Q: What does r2SCAN+rVV10 give for Mo(NMe2)4 adsorbed on bare Cu(111) (molecular adsorption, coverage 0.67 nm⁻²)?
A: The shortest bond from adsorbate Mo to surface Cu is 2.71 Å, the shortest bond from adsorbate N to surface Cu is 2.05 Å, the largest change in Mo-N bond length on adsorption is 0.254 Å, the largest change in C-N bond length on adsorption is 0.014 Å and the largest change in C-H bond length on adsorption is -0.012 Å.

Task: estimate the rev-vdW-DF2//PBE0-D3(BJ) result for the gas-phase reaction Al(N(CH3)2)2(Me-amd) → AlH(N(CH3)2)(Me-amd) + CH3NCH2 (Me-amd: N,N'-dimethylacetamidinate) (remark: the same calculation in ωB97M-V missed its lab check on main-group barriers).
Answer: activation enthalpy at 298 K (one step) 186.2 kJ/mol

Q: What does RPBE//rev-vdW-DF2 give for the reaction Ru(cymene)(tmm)* → Ru(cyclo[C(C(CH3)2)CHCHC(CH3)CHCH])(tmm)* + H* on Ru(0001) precovered with 5.0 H per nm² (1.59 nm² cell, cymene: p-cymene, tmm: trimethylenemethane) (remark: the search may have missed a lower arrangement of the layer; the reactant is unbound in this method, so this means little)?
A: The activation barrier from the adsorbed reactant is 0.35 eV.

Q: What does ωB97X-D3(BJ) give for the transition state of the gas-phase reaction WCl5 + cyclo[NHSiH2NHSiH2] → W(NHSiH2NHSiH2Cl)Cl4 (doublet path; second reactant: a molecular model of a silazane ring of two Si; surface modeled: silicon nitride)?
A: The W-Cl distance (breaking bond) is 2.51 Å, the W-Cl Mayer bond order (breaking bond) is 0.55, the Si-N distance (breaking bond) is 2.02 Å, the Si-N Mayer bond order (breaking bond) is 0.61, the W-N distance (forming bond) is 2.07 Å and the W-N Mayer bond order (forming bond) is 0.72.